r²SCAN+U run on monoclinic Ca₂Ni₃O₈ in C2/m finished: elastic constant C46 = -0.3 GPa
r²SCAN+U+rVV10 run on monoclinic RbMoCl₆ in Cm finished: elastic constant C11 = 25.4 GPa, elastic constant C12 = 8.1 GPa, elastic constant C13 = 7.3 GPa, elastic constant C22 = 15.2 GPa, elastic constant C23 = 13.1 GPa, elastic constant C33 = 24.4 GPa
r²SCAN run on monoclinic Y₄Ni₆Al₂₃ in C2/m finished: elastic constant C46 = 8.2 GPa
r²SCAN run on monoclinic CaLa₂Ni₄Al₂ in C2/m finished: elastic constant C44 = 37.3 GPa, elastic constant C55 = 27.1 GPa, elastic constant C66 = 12.1 GPa, elastic constant C15 = -8.3 GPa, elastic constant C25 = -2.3 GPa, elastic constant C35 = 13.9 GPa
r²SCAN run on monoclinic Hf₃Zr₂N₄ in C2/m finished: elastic constant C11 = 409 GPa, elastic constant C12 = 140 GPa, elastic constant C13 = 148 GPa, elastic constant C22 = 422 GPa, elastic constant C23 = 134 GPa, elastic constant C33 = 376 GPa
r²SCAN run on monoclinic Rh₂Zn in Cm finished: elastic constant C44 = 89.5 GPa, elastic constant C55 = 85.1 GPa, elastic constant C66 = 80.3 GPa, elastic constant C15 = -29.7 GPa, elastic constant C25 = 2.6 GPa, elastic constant C35 = 10.4 GPa
r²SCAN run on orthorhombic Ca₄PdGe₃ in Pmm2 finished: elastic constant C11 = 80.1 GPa, elastic constant C12 = 27.0 GPa, elastic constant C13 = 35.7 GPa, elastic constant C22 = 93.0 GPa, elastic constant C23 = 27.4 GPa, elastic constant C33 = 88.8 GPa
r²SCAN run on monoclinic La₂Ir₂Ga in C2/c finished: elastic constant C11 = 142 GPa, elastic constant C12 = 88.5 GPa, elastic constant C13 = 83.7 GPa, elastic constant C22 = 136 GPa, elastic constant C23 = 88.8 GPa, elastic constant C33 = 146 GPa